Calculated properties

Cd3Hg2SSe4 (R3m), +1% uniaxial strain along [0001] by MS-PBEl -> volume per atom 29.0 Å^3/atom